Computed values

Q: What does hybrid DFT (HSE06) give for Rh replacing Pb in lead zirconate titanate 50/50 [R3m] (on the 3a site with 9 O neighbours at a mean 2.77 Å)?
A: The distance from the Rh atom to its nearest neighbour, O (charge +4) is 1.86 Å, the displacement of the Rh atom from the lattice site (charge +4) is 1.64 Å, the distance from the Rh atom to its nearest neighbour, O (charge +3) is 1.83 Å, the displacement of the Rh atom from the lattice site (charge +3) is 1.91 Å, the distance from the Rh atom to its nearest neighbour, O (charge +2) is 1.90 Å and the displacement of the Rh atom from the lattice site (charge +2) is 1.21 Å.